Simulation summary

Formula	Symmetry	System	Functional	Remark	Result
AuAgPb3	C2	-4.5% uniaxial strain along [001], other dimensions held	PBEsol	-	near-Fermi-level density of states (DOS, window half-width ≈ 0.2 eV) 0.412 states/eV per atom; stress along the uniaxial loading direction (positive for tension) -3.738 GPa
hexagonal tantalum ditelluride (TaTe2)	P6_3/mmc	-	r2SCAN+rVV10	-	near-Fermi-level density of states (DOS, window half-width ≈ 0.2 eV) 0.843 states/eV per atom
Ca3Ga	Fm-3m	at 6 GPa	BLYP	-	near-Fermi-level density of states (DOS, window half-width ≈ 0.2 eV) 0.740 states/eV per atom; average Fermi velocity 3.339 10⁵ m/s
tetragonal ScSr2VO6	P4/mmm	at 4 GPa	PBEsol	-	near-Fermi-level density of states (DOS, window half-width ≈ 0.2 eV) 0.114 states/eV per atom
Co2PtPd	Cmmm	+1% uniaxial strain along [001]	PBE	-	near-Fermi-level density of states (DOS, window half-width ≈ 0.2 eV) 1.229 states/eV per atom; average Fermi velocity 3.047 10⁵ m/s; electron spin polarization in an energy window around E_F -70.49 %; largest single-site spin moment (m_max) 1.911 Bohr magnetons; stress along the uniaxial loading direction (positive for tension) 2.856 GPa
hexagonal diplatinum silicide (Pt2Si)	P6_3/mmc	at 16 GPa	PBE	-	near-Fermi-level density of states (DOS, window half-width ≈ 0.2 eV) 0.471 states/eV per atom
orthorhombic WSiC2	Pmn2_1	+0.75% biaxial strain in the (010) plane	r2SCAN	-	near-Fermi-level density of states (DOS, window half-width ≈ 0.2 eV) 0.432 states/eV per atom
trigonal Ti4Hf2CN	P-3m1	on the lattice of Ti4V2CN	PBE	-	near-Fermi-level density of states (DOS, window half-width ≈ 0.2 eV) 0.702 states/eV per atom
KIn2CP	P4mm	-1.5% biaxial strain in the (110) plane	PBEsol+SOC	doubtful	near-Fermi-level density of states (DOS, window half-width ≈ 0.2 eV) 0.160 states/eV per atom
PtTe2	P-3m1	-	PBE+D3(BJ)	-	near-Fermi-level density of states (DOS, window half-width ≈ 0.2 eV) 0.422 states/eV per atom; Hill shear modulus 41.57 GPa; VRH Young's modulus 105.0 GPa; elastic tensor component C11 164.7 GPa; elastic tensor component C12 55.56 GPa; elastic tensor component C13 47.29 GPa
monoclinic PtSSe	C2/m	-	r2SCAN+rVV10	doubtful	near-Fermi-level density of states (DOS, window half-width ≈ 0.2 eV) 0.101 states/eV per atom
monoclinic CaLaPd4As4	C2/m	on the lattice of SrLaPd4As4	PBEsol	-	near-Fermi-level density of states (DOS, window half-width ≈ 0.2 eV) 0.391 states/eV per atom
AgAlO2	I4mm	at 8 GPa	r2SCAN+D3(BJ)	-	near-Fermi-level density of states (DOS, window half-width ≈ 0.2 eV) 0.179 states/eV per atom; average Fermi velocity 3.201 10⁵ m/s
rhombohedral TiNbNi3Al3	R3m	-	PBEsol	-	near-Fermi-level density of states (DOS, window half-width ≈ 0.2 eV) 0.349 states/eV per atom
trigonal ordered Ge1.5Si0.5C	P3m1	at 1 GPa	r2SCAN+rVV10	-	near-Fermi-level density of states (DOS, window half-width ≈ 0.2 eV) 0.265 states/eV per atom
cubic TlSrHg2	Fm-3m	on the lattice of NaSrHg2	PBE+rVV10L	-	near-Fermi-level density of states (DOS, window half-width ≈ 0.2 eV) 0.561 states/eV per atom; average Fermi velocity 8.254 10⁵ m/s